Computed values

aqueous [Ag(C3H3O4)(H2O)2], distorted T-shaped, singlet, ligand bound by 1 carboxyl O, protonated at carboxyl O; ligand, in any protonation state: malonate | ωB97M-V/SMD//B3LYP-D4 with no outer waters | intrinsic atomic orbital (IAO) charge of the Ag atom: 0.74 e | malonate ligand IAO charge: -0.86 e | mean IAO partial charge on the H₂O ligands: 0.06 e | max q_IAO(H): 0.432 e